Calculations on the post-reaction complex for the gas-phase ligand metathesis NiCl₂ + AlH₃ → NiHCl + AlH₂Cl (triplet electronic state) with ωB97X-D3(BJ) yield a Mayer bond order (MBO) of the additional Cl–Al bond linking the reactants of 0.81, a Hirshfeld charge of the first reactant fragment of -0.04 e and a Nα − Nβ on the first reactant fragment of 1.79.